- NbV₂Ir₃ [No. 123]: r2SCAN meta-GGA density of states at the Fermi level 0.78 per eV per atom